When Mo substituting for Nb in AlB2-type NbB2 in P6/mmm (1 in 8) is calculated with r²SCAN+D3(BJ)-ATM, the substitution energy is 1.43 eV.

We ran HSEsol on the (010) facet of brookite titanium(IV) oxide (4.6 Å thick film) and found that its calculated smallest direct gap is 4.913 eV. In the lab, bulk TiO2 (brookite, Pbca) shows a band gap of 3.1 eV.

We ran MACE-MPA-0+D3(BJ) (machine-learned potential) on YPtBi in F-43m and found that its volume is 24.6 Å³ per atom.

When tetragonal ScInN₂ in P4/mmm, tetragonal is calculated with GGA-PBEsol, the bulk modulus is 195 GPa.

When a (001) film of PdAs2 (about 9 Å thick, with Bi for the outermost As) is calculated with GGA-PBEsol, the mean distance to the nearest neighbour is 2.510 Å, the height between the outermost atoms is 8.369 Å and the distance from a replaced site to the nearest atom of the rest of the film is 2.727 Å.

We ran GGA-PBE on orthorhombic Si₂GeN₄ in Imma, orthorhombic and found that its highest zone-centre vibration of the computed cell is 882.0 cm⁻¹ and its energy of mixing from Ge3N4 and Si3N4 in the Fd-3m structure is 64.80 meV/atom.

We ran MACE-MPA-0+D3(BJ) (machine-learned potential) on cubic B₄P₃N in P4̄3m, cubic and found that its energy of formation is -0.30 eV per atom.

We ran PET-OMat-S (machine-learned potential) on neutral hydrogen at an interstitial site in monoclinic AlBNAs in Cm, monoclinic (biaxial ε∥ = -1.5%, (101̄0) plane in the ordered lattice's basis, cell size 36 atoms, μi at pure-element values) and found that its defect formation energy is 0.80 eV.

We ran r²SCAN on the (101) facet of tetragonal Th₂Al in I4/mcm, tetragonal (11.2 Å thick film) and found that its density of states within about 0.2 eV of the Fermi level is 1.187 states/eV per atom.

We ran r²SCAN on the (111) surface of fluorite-type CoSi2 in Fm-3m (18.4 Å film) and found that its density of states within about 0.2 eV of the Fermi level is 0.452 states/eV per atom.

We ran LDA (VWN) on tetragonal SnCuO₂ in P4mm, tetragonal and found that its calculated band gap is 0.00 eV.

When rhombohedral PdZnAl₄ in R3̄m, rhombohedral is calculated with PET-MAD-S 1.6 (machine-learned potential), the volume is 17.3 Å³ per atom.

We ran SevenNet-0 (machine-learned potential) on the (11-20) surface of WAlN2 in P3m1 (9.0 Å film) and found that its surface energy is 0.97 J/m².

When a neutral N vacancy (next to 1 Hf and 5 Ti) in HfTi4N5 in I4/m (30-atom cell, from the pure elements) is calculated with MACE-MPA-0 (machine-learned potential), the defect formation energy is 2.71 eV.

We ran r²SCAN on the (100) surface of TiSi in Cmmm (7.2 Å film) and found that its work function is 3.87 eV.

When monoclinic Hf₂CoNi₃Si₄ in Cm, monoclinic is calculated with GGA-PBE (remark: doubtful: it includes the strain energy of another functional's geometry), the energy of formation is -0.74 eV per atom.